Calculated properties

InScGaAl2N5 (Cm) | r2SCAN+D3(BJ)-ATM+SOC (remark: doubtful: it includes the strain energy of another functional's geometry) | InGa2Al2N5–InSc2Al2N5 mixing energy (Imm2 endmembers as reference) 12.82 meV/atom